SCAN gives Mg2TiGeO6 (R3) (-0.8% uniaxial strain along [0001]) a me* of 1.52 m_e.
GGA-PBEsol predicts that HfTi3O8 (P2/m) (remark: doubtful) has a me* of 0.88 m_e.
rev-vdW-DF2 gives rhombohedral AgBiNCl (R3m, #160) a me* of 0.35 m_e.
GGA-PBEsol predicts that W3MoS4Se4 (P3m1) (-3% biaxial strain in the (0001) plane, other dimensions held) has a me* of 0.41 m_e.
rev-vdW-DF2 gives orthorhombic W3MoTe8 (Imm2, #44) (remark: doubtful) a me* of 0.45 m_e.
GGA-PBE predicts that monoclinic InGaO3 (Cm, #8) has a me* of 0.16 m_e.
r²SCAN gives monoclinic ScB3N4 (Cm, #8) a me* of 1.12 m_e.
GGA-PBEsol gives a 2D sheet of In4TeSe2S a me* of 0.19 m_e.